Formula & System & Method & Result \\
\hline
gaseous SO2Br⁺ & singlet, rearranged, cation of: bromodioxosulfur & ωB97X-D3(BJ) & smallest S–O separation 1.407 Å; S–Br interatomic distance 2.986 Å \\
gaseous SO(OH)⁺ & singlet, cation of: hydroxooxosulfur & ωB97X-D3(BJ) & distance from the S centre to the nearest ligand O atom 1.405 Å; max. central atom-ligand distance d(S-O) 1.521 Å; O–S–O angle 115 ° \\